DFT results

* OH-covered Cu<sub>2</sub>O(100) (5.6 bridging OH per nm²), a model for native Cu oxide, bis(ethylcyclopentadienyl)ruthenium adsorbed on a full inhibitor layer of 3-hexyne (bound by hexyne + H* → C6H11*; 2.8 per nm²), less one molecule per cell,, 1.43 nm² cell: transition-state theory on HSE06-D3(BJ)//r²SCAN+rVV10 (remark: not checked against measurements; with estimated vibrations) Arrhenius activation energy E<sub>a</sub>,des for desorption of the intact molecule, T = 250 °C 1.09 eV, decadic logarithm of the molecular desorption rate constant in s⁻¹ at 150 °C 5.2, decadic logarithm of the molecular desorption rate constant in s⁻¹ at 250 °C 7.7, decadic logarithm of the molecular desorption rate constant in s⁻¹ at 350 °C 9.4
* methylated a-SiO<sub>2</sub> (SiOCH model) with 2.8 Si-CH<sub>3</sub> and 1.4 OH per nm², bis(hexafluoroacetylacetonato)copper adsorbed, 2.90 nm² cell: transition-state theory on ωB97M-V//r²SCAN+rVV10 (remark: not checked against measurements; one patch of a glass that a learned potential made; the slab may have a lower form) Arrhenius activation energy E<sub>a</sub>,des for desorption of the intact molecule, T = 250 °C 1.23 eV, decadic logarithm of the molecular desorption rate constant in s⁻¹ at 150 °C 4.1, decadic logarithm of the molecular desorption rate constant in s⁻¹ at 250 °C 7.0, decadic logarithm of the molecular desorption rate constant in s⁻¹ at 350 °C 8.9, decadic logarithm of the molecular desorption rate constant in s⁻¹ at 450 °C 10.2
* bare Ru(0001) surface, bis(cyclopentadienyl)cobalt adsorbed on a full inhibitor layer of butanethiol (bound by BuSH → C4H9S* + ½ H2; 5.7 per nm²), less one molecule per cell,, 1.57 nm² cell: transition-state theory on r²SCAN+rVV10 (remark: not checked against measurements; with estimated vibrations) Arrhenius activation energy E<sub>a</sub>,des for desorption of the intact molecule, T = 250 °C 0.42 eV, log10 A (s⁻¹), molecular desorption, 250 °C 16.5, decadic logarithm of the molecular desorption rate constant in s⁻¹ at 150 °C 11.4, decadic logarithm of the molecular desorption rate constant in s⁻¹ at 250 °C 12.4, decadic logarithm of the molecular desorption rate constant in s⁻¹ at 350 °C 13.1
* bare NiSi(010) surface, indexed in Pnma with b as the shortest axis, bis(ethylcyclopentadienyl)ruthenium adsorbed, 1.13 nm² cell: transition-state theory on rev-vdW-DF2//r²SCAN+rVV10 (remark: not checked against measurements; crowded by its periodic images; the adsorbed molecule has a nearly broken bond; the slab has a lower form) Arrhenius activation energy E<sub>a</sub>,des for desorption of the intact molecule, T = 250 °C 1.93 eV, decadic logarithm of the molecular desorption rate constant in s⁻¹ at 150 °C -4.4, decadic logarithm of the molecular desorption rate constant in s⁻¹ at 250 °C 0.0, decadic logarithm of the molecular desorption rate constant in s⁻¹ at 350 °C 3.0, decadic logarithm of the molecular desorption rate constant in s⁻¹ at 450 °C 5.1
* bare Rh(111) surface, tricarbonyl(trimethylenemethane)ruthenium adsorbed on a full inhibitor layer of (dimethylamino)trimethylsilane (bound by SiMe3(NMe2) → SiC5H14N* + ½ H2; 2.0 per nm²), 0.99 nm² cell: transition-state theory on rev-vdW-DF2//r²SCAN+rVV10 (remark: not checked against measurements; its electronic state is in doubt; r2SCAN+rVV10's magnetism here may be an artefact; with estimated vibrations) Arrhenius activation energy E<sub>a</sub>,des for desorption of the intact molecule, T = 250 °C 0.55 eV, decadic logarithm of the molecular desorption rate constant in s⁻¹ at 150 °C 11.0, decadic logarithm of the molecular desorption rate constant in s⁻¹ at 250 °C 12.3
* bare amorphous HfO2, bis(ethylcyclopentadienyl)ruthenium adsorbed on a full inhibitor layer of aniline (bound by aniline → C6H6N* + H*; 1.7 per nm²), 1.19 nm² cell: transition-state theory on r²SCAN+rVV10 (remark: not checked against measurements; crowded by its periodic images; one patch of a glass that a learned potential made; with estimated vibrations) Arrhenius activation energy E<sub>a</sub>,des for desorption of the intact molecule, T = 250 °C 0.92 eV, log10 A (s⁻¹), molecular desorption, 250 °C 18.2, decadic logarithm of the molecular desorption rate constant in s⁻¹ at 150 °C 7.3, decadic logarithm of the molecular desorption rate constant in s⁻¹ at 250 °C 9.4, decadic logarithm of the molecular desorption rate constant in s⁻¹ at 350 °C 10.8
* bare Cu(111), tricarbonyl(1,3-cyclohexadiene)ruthenium adsorbed on a full inhibitor layer of 3-hexyne (bound by hexyne → C6H9* + ½ H2; 2.7 per nm²), less one molecule per cell,, 1.48 nm² cell: transition-state theory on r²SCAN+rVV10 (remark: not checked against measurements; the inhibitors move aside, over an unknown barrier; with estimated vibrations) Arrhenius activation energy E<sub>a</sub>,des for desorption of the intact molecule, T = 250 °C 0.74 eV, log10 A (s⁻¹), molecular desorption, 250 °C 18.1, decadic logarithm of the molecular desorption rate constant in s⁻¹ at 150 °C 9.2, decadic logarithm of the molecular desorption rate constant in s⁻¹ at 250 °C 10.9, decadic logarithm of the molecular desorption rate constant in s⁻¹ at 350 °C 12.0
* clean TiN(100), MoCl5 adsorbed on a full inhibitor layer of butanoic acid (bound by nPrCOOH → C4H7O2* + ½ H2; 5.6 per nm²), 1.78 nm² cell: transition-state theory on rev-vdW-DF2//r²SCAN+rVV10 (remark: not checked against measurements; each molecule is taken to wait as the bound ion; the adsorbed precursor is ionized, so this holds only at about one per cell; with estimated vibrations) Arrhenius activation energy E<sub>a</sub>,des for desorption of the intact molecule, T = 400 °C 1.18 eV, decadic logarithm of the molecular desorption rate constant in s⁻¹ at 250 °C 5.4, decadic logarithm of the molecular desorption rate constant in s⁻¹ at 400 °C 8.0, decadic logarithm of the molecular desorption rate constant in s⁻¹ at 550 °C 9.6
* bare Co(0001) surface, MoO2Cl2 adsorbed on a full inhibitor layer of butylphosphonic acid (bound by BuPO3H2 → PC4H10O3* + ½ H2; 5.4 per nm²), less one molecule per cell,, 1.47 nm² cell: transition-state theory on optB88-vdW//r²SCAN+rVV10 (remark: not checked against measurements; it binds more strongly between the inhibitors; rates may be too high at low temperature; with estimated vibrations) Arrhenius activation energy E<sub>a</sub>,des for desorption of the intact molecule, T = 400 °C 0.76 eV, decadic logarithm of the molecular desorption rate constant in s⁻¹ at 250 °C 9.1, decadic logarithm of the molecular desorption rate constant in s⁻¹ at 400 °C 10.7, decadic logarithm of the molecular desorption rate constant in s⁻¹ at 550 °C 11.8
* Si<sub>0.5</sub>Ge<sub>0.5</sub>(100) with Si-OH and Ge-H on every dimer, zigzagging between the two sides of the row, bis(ethylcyclopentadienyl)ruthenium adsorbed on a full inhibitor layer of (dimethylamino)trimethylsilane (bound by SiMe3(NMe2) + H* → SiC3H9* + C2H7N; 3.3 per nm²), less one molecule per cell,, 1.22 nm² cell: transition-state theory on rev-vdW-DF2//r²SCAN+rVV10 (remark: not checked against measurements; one random arrangement of the alloy; with estimated vibrations) Arrhenius activation energy E<sub>a</sub>,des for desorption of the intact molecule, T = 250 °C 0.73 eV, decadic logarithm of the molecular desorption rate constant in s⁻¹ at 150 °C 9.5, decadic logarithm of the molecular desorption rate constant in s⁻¹ at 250 °C 11.2, decadic logarithm of the molecular desorption rate constant in s⁻¹ at 350 °C 12.3
* bare W(110) surface, dimethylbis(methylcyclopentadienyl)hafnium adsorbed on a full inhibitor layer of aniline (bound by aniline → C6H6N* + ½ H2; 2.7 per nm²), 1.48 nm² cell: transition-state theory on optB88-vdW//r²SCAN+rVV10 (remark: not checked against measurements; with estimated vibrations) Arrhenius activation energy E<sub>a</sub>,des for desorption of the intact molecule, T = 250 °C 0.92 eV, decadic logarithm of the molecular desorption rate constant in s⁻¹ at 150 °C 7.4, decadic logarithm of the molecular desorption rate constant in s⁻¹ at 250 °C 9.5, decadic logarithm of the molecular desorption rate constant in s⁻¹ at 350 °C 10.9
* AlN(0001), with NH2 on three in four of the top Al atoms and NH3 on the rest, carrying the product of Mo(MeCp)(CO)2(NO) → Mo(MeCp)(CO)(NO)* + CO, H2 adsorbed, 1.00 nm² cell: transition-state theory on ωB97M-V//r²SCAN+rVV10 (remark: not checked against measurements; the polar slab has an unscreened field) Arrhenius activation energy E<sub>a</sub>,des for desorption of the intact molecule, T = 250 °C 0.03 eV, decadic logarithm of the molecular desorption rate constant in s⁻¹ at 150 °C 12.1, decadic logarithm of the molecular desorption rate constant in s⁻¹ at 250 °C 12.1, decadic logarithm of the molecular desorption rate constant in s⁻¹ at 350 °C 12.2, decadic logarithm of the molecular desorption rate constant in s⁻¹ at 450 °C 12.2
* clean (001) surface of C54-TiSi<sub>2</sub>, (2,4-dimethylpentadienyl)(ethylcyclopentadienyl)ruthenium adsorbed, 1.57 nm² cell: transition-state theory on rev-vdW-DF2//r²SCAN+rVV10 (remark: not checked against measurements; its electronic state is in doubt; the adsorbed molecule has a nearly broken bond; the slab has a lower form) Arrhenius activation energy E<sub>a</sub>,des for desorption of the intact molecule, T = 250 °C 2.67 eV, decadic logarithm of the molecular desorption rate constant in s⁻¹ at 150 °C -12.8, decadic logarithm of the molecular desorption rate constant in s⁻¹ at 250 °C -6.7, decadic logarithm of the molecular desorption rate constant in s⁻¹ at 350 °C -2.6, decadic logarithm of the molecular desorption rate constant in s⁻¹ at 450 °C 0.4
* non-crystalline Si<sub>3</sub>N<sub>4</sub> with 4.3 surface NH<sub>2</sub> and 4.3 surface NH per square nanometer, tris(methylcyclopentadienyl)yttrium adsorbed, 1.16 nm² cell: transition-state theory on rev-vdW-DF2//r²SCAN+rVV10 (remark: not checked against measurements; one patch of a glass that a learned potential made; the reference surface relaxed to a lower form; the slab has a lower form) Arrhenius activation energy E<sub>a</sub>,des for desorption of the intact molecule, T = 250 °C 1.21 eV, decadic logarithm of the molecular desorption rate constant in s⁻¹ at 150 °C 5.0, decadic logarithm of the molecular desorption rate constant in s⁻¹ at 250 °C 7.7, decadic logarithm of the molecular desorption rate constant in s⁻¹ at 350 °C 9.6, decadic logarithm of the molecular desorption rate constant in s⁻¹ at 450 °C 10.9
* clean TiC(100), tetrakis(dimethylamido)hafnium adsorbed on a full inhibitor layer of butanethiol (bound by BuSH → C4H9S* + H*; 2.5 per nm²), less one molecule per cell,, 1.21 nm² cell: transition-state theory on optB88-vdW//r²SCAN+rVV10 (remark: not checked against measurements; crowded by its periodic images; with estimated vibrations) Arrhenius activation energy E<sub>a</sub>,des for desorption of the intact molecule, T = 250 °C 2.05 eV, decadic logarithm of the molecular desorption rate constant in s⁻¹ at 150 °C -2.0, decadic logarithm of the molecular desorption rate constant in s⁻¹ at 250 °C 2.7, decadic logarithm of the molecular desorption rate constant in s⁻¹ at 350 °C 5.9
* bare Mo(110) surface, MoCl5 adsorbed on a full inhibitor layer of 1-hexene (bound by BuCHCH2 → BuCHCH2*; 3.3 per nm²), less one molecule per cell,, 1.54 nm² cell: transition-state theory on r²SCAN+rVV10 (remark: not checked against measurements; the inhibitors move aside, over an unknown barrier; with estimated vibrations) Arrhenius activation energy E<sub>a</sub>,des for desorption of the intact molecule, T = 400 °C 6.29 eV, log10 A (s⁻¹), molecular desorption, 400 °C 18.1, decadic logarithm of the molecular desorption rate constant in s⁻¹ at 250 °C -42.6, decadic logarithm of the molecular desorption rate constant in s⁻¹ at 400 °C -29.1, decadic logarithm of the molecular desorption rate constant in s⁻¹ at 550 °C -20.5